Computed values

## AgCuAl2Se4 (I-4), on the lattice of AgCuGa2Se4
PBEsol results
calculated E_g: 0.88 eV